DFT results

r²SCAN gives Be on Ga's site next to Sn on Ga's site in wurtzite GaN (space group P63mc) (charge 0) (remark: such values missed their lab check, which had only other elements) an initial-state Ga 2p BE shift vs. the perfect crystal (avg. of 2 atoms, 3.5 Å from defect center) of -0.13 eV, an initial-state Ga 2p BE shift vs. pristine bulk (one atom, 3.9 Å from defect center) of -0.08 eV, an initial-state Ga 2p BE shift vs. the perfect crystal (avg. of 2 atoms, 4.1 Å from defect center) of -0.16 eV, an initial-state Ga 2p BE shift vs. the perfect crystal (avg. of 2 atoms, 4.5 Å from defect center) of -0.17 eV and an initial-state Ga 2p BE shift vs. pristine bulk (one atom, 4.7 Å from defect center) of 0.17 eV.